Calculated properties

PbSnSSe (Pmm2) was studied in GGA-PBEsol, where its bulk modulus B equals 47 GPa.

Within PET-OMat-S (machine-learned potential), tetragonal YRuRh<sub>2</sub>C (P4/mmm, tetragonal) is found to have a bulk modulus B of 201 GPa.

Within MACE-MPA-0 (machine-learned potential), monoclinic ordered Na<sub>0.4</sub>K<sub>0.6</sub>Br (C2/m, monoclinic) is found to have a bulk modulus B of 15 GPa.

Within GGA-PBEsol, CuPdSn8 (C222) is found to have a bulk modulus B of 65 GPa.